Calculated properties

- amorphous Hf63Zr25La12 oxide: r²SCAN (remark: a learned potential made the glass) total dielectric constant (electronic + ionic) 20.3